Calculated properties

[GGA-PBEsol] BiInAsP in R3m, superlattice with 4/4 periodicity: formation energy from the elements = 0.08 eV atom⁻¹
[rev-vdW-DF2] Ti2I5Br in Amm2: calculated bandgap = 0.00 eV